Calculated properties

YHfGe4 (yttrium hafnium germanide) (space group Amm2) by r²SCAN -> optical absorption per unit volume of a small spherical particle in water between 400 and 700 nm 13 μm²/μm³, optical absorption per unit volume of a small spherical particle in water between 700 and 1350 nm 4.1 μm²/μm³
iron(II) fluoride (FeF2) (space group Pbcn) by HSE06 -> calculated bandgap energy 3.52 eV
intermetallic La4Mg (space group R-3m) by r²SCAN -> atomic volume 35.1 Å^3/atom
SrZn2P2 (strontium zinc phosphide) (space group I4/mmm) by r²SCAN -> shear modulus 22.4 GPa, elastic modulus 60.0 GPa, Poisson's coefficient ν 0.34, crystallographic density Dx 4.65 g cm⁻³, bulk modulus of elasticity 62.8 GPa, universal anisotropy index A^U 6.3
Ca2LaMoO6 (space group P-1) by r2SCAN+U shifted to the HSE06 gap -> refractive index n at 6° from [010] (λ = 589 nm) 2.03, principal refractive index at 589 nm (axis inclined 56° to c) 2.12, refractive index at 589 nm in a direction 34° from the a axis 2.24
Cu3Zn(OH)6Cl2 (space group P-3m1) by r2SCAN+rVV10 -> formation energy -1.06 eV per atom
Na2Pb3HfSe6 (sodium lead hafnium selenide) (space group C2/m) by r2SCAN+rVV10 -> Hf quadrupolar coupling magnitude 778 MHz, highest NQR transition frequency for Hf 167 MHz
AuNbS3 (gold niobium sulfide) (space group Cmcm) by r²SCAN -> 11 component of the elastic stiffness tensor in Voigt notation 171 GPa, 12 component of the elastic stiffness tensor in Voigt notation 45.8 GPa, 13 component of the elastic stiffness tensor in Voigt notation 52.2 GPa, 22 component of the elastic stiffness tensor in Voigt notation 131 GPa, 23 component of the elastic stiffness tensor in Voigt notation 77.9 GPa, 33 component of the elastic stiffness tensor in Voigt notation 267 GPa